Simulation summary

DFT (PBEsol) predicts that O diffusion in bulk hcp Ru (remark: the same calculation in r2SCAN missed its lab check) has an energy of substitutional O relative to the lowest-energy O configuration there of 0.32 eV and a relative stability of the O interstitial (energy above the lowest-energy O state there) of 0.00 eV.
DFT (PBEsol) gives oxygen migration along a Σ5 [001](210) symmetric tilt grain boundary of bcc-Mo (remark: the same calculation in r2SCAN missed its lab check) an energy of substitutional O relative to the lowest-energy O configuration there of 0.46 eV and a relative stability of the O interstitial (energy above the lowest-energy O state there) of 0.00 eV.